Computed values

the surface reaction CF₂O_ads → CF₂_ads + O_ads on single-crystal Ir(100) was studied in rev-vdW-DF2, where its r(O···C) of the scissile bond in the transition structure equals 1.98 Å, its magnitude of the imaginary frequency at the transition state in the rigid-slab approximation equals 402 1/cm, its net charge on the adsorbate at the saddle point (Bader partitioning) equals -0.77 e and its ZPE correction to E_a,fwd equals -0.04 eV.
HCOOH(ads) → CHOH(ads) + O(ads) on acetylacetonate-covered Mo(110) (2.3 ligands/nm²) (1.75 nm² cell, acac: acetylacetonate) was studied in rev-vdW-DF2 (remark: the layer has a lower arrangement that the search missed), where its r(O···C) of the scissile bond in the transition structure equals 1.66 Å, its magnitude of the imaginary frequency at the transition state in the rigid-slab approximation equals 177 1/cm, its net charge on the adsorbate at the saddle point (Bader partitioning) equals -0.90 e and its ZPE correction to E_a,fwd equals -0.02 eV.